## Al5 N3 O3 [Pmm2, No. 25], neutral point defect Va_O (2-fold site), 44-atom cell
GGA-PBEsol results
calculated largest Eg near the Fermi energy: 2.347 eV
calculated electronic gap between occupied and empty levels: 2.347 eV